BLYP predicts that Mg9CdAu6 (P-31m) (far pair) has a density of states within about 0.4 eV of the Fermi level of 0.323 states/eV per atom. DFT-r2SCAN gives a (100) film of CsBi2F7 (about 7 Å thick (on the ordered crystal's own axes), with Br for the outermost F) an ionization energy of 7.40 eV. r2SCAN0 predicts that a neutral Se antisite on the S site (Se_S) (site 2 of 2) in Mg3S2Se (Cc) (72-atom simulation cell) has a calculated widest gap near the Fermi level of 5.119 eV and a calculated gap between filled and empty levels of 5.119 eV. HISS gives MnFe2Ni (R-3m) a calculated band gap of 0.00 eV. r2SCAN+rVV10 predicts that a sheet of Si2Se has an electron affinity of 4.66 eV. SevenNet-0 (machine-learned potential) gives the (001) surface of PbO2 (Pnma) (11.3 Å film) a surface energy of 0.96 J/m2. DFT-HSE06 gives the (110) surface of FePd2Cu (P4/mmm) (7.7 Å thick layer) (remark: doubtful: it includes the strain energy of another functional's geometry) a surface energy of 1.46 J/m2. LAK predicts that CaLa2Ir (R3m) has a density of states within about 0.4 eV of the Fermi level of 0.927 states/eV per atom. DFT (LDA) gives the (001) surface of CoPSe (P2_13) (8.3 Å thick layer) (remark: doubtful: the gap is so narrow that the bands may be crossed or inverted) a calculated band gap of 0.09 eV. r2SCAN+D3(BJ)+SOC gives the (11-20) surface of RbSnInCl6 (P312) (3.5 Å film) (remark: doubtful: it includes the strain energy of another functional's geometry) a surface energy of 0.18 J/m2. MS-B86bl gives Mn on the Ru site (Mn_Ru) in Ru2FeAl (R-3m) (site fraction 1/16) (remark: doubtful: it includes the strain energy of another functional's geometry) a substitution energy of 0.47 eV. DFT-HSE06 predicts that Rb2CdZn2S4 (C2/m) has a formation energy of -1.03 eV/atom. DFT (LDA) gives a free-standing 2D crystal of ZrSnSSe3 (Pm) (1 ML) (remark: doubtful: it includes the strain energy of another functional's geometry) a formation energy of -0.82 eV/atom. DFT (LDA) gives a free-standing 2D crystal of TiSnS3Se (Pm) (1 ML) (remark: doubtful) an ionization energy of 6.15 eV. DFT-r2SCAN gives Ni6Au2Cu2In5 (P3m1) a lattice constant a of 4.210 Å and a lattice constant c of 15.70 Å. DFT-PBEsol predicts that FeIr2 (P-3m1) has a calculated band gap of 0.00 eV. DFT-HSE06 gives the (001) surface of In2HfCl2Br4 (C2/m) (11.9 Å thick layer) a calculated band gap of 3.75 eV. PBEsol+D3(BJ) predicts that Si on the P site (Si_P) in PH4I (P4/nmm) (site fraction 1/8) (remark: doubtful: the moment doesn't fit the electron count, so bands are partly filled on this k-mesh) has a net spin moment of the cell of 0.843 μB and a largest spin moment on one atom of 0.088 μB. DFT-PBEsol gives RhCo8 (I4/mmm) a density of states within about 0.4 eV of the Fermi level of 1.205 states/eV per atom, a spin polarisation near the Fermi level of -47.18 % and a largest spin moment on one atom of 1.727 μB. DFT-PBEsol gives Pd on the Ag site (Pd_Ag) in AgAl7 (Fm-3m) (site fraction 1/4) a substitution energy of -1.56 eV. DFT-PBEsol gives Fe substituting for W in CaWO4 (I41/a) (25% Fe) a net spin moment of the cell of 2 μB and a largest spin moment on one atom of 1.238 μB. HSE03 gives Ta on the Ti site (Ta_Ti) in TiW6 (R-3m) (site fraction 1/4) a density of states within about 0.4 eV of the Fermi level of 0.362 states/eV per atom. DFT-r2SCAN gives the (110) surface of Fe2AgAl3 (P4/mmm) (8.1 Å thick layer) (remark: doubtful) a work function of 4.62 eV. r2SCAN+rVV10 gives a neutral Ni monovacancy (V_Ni) (site 3 of 3) in Ni5ZnAl2 (Cmmm) (vs. pure elements, 32 atoms/cell) a formation energy of 1.62 eV.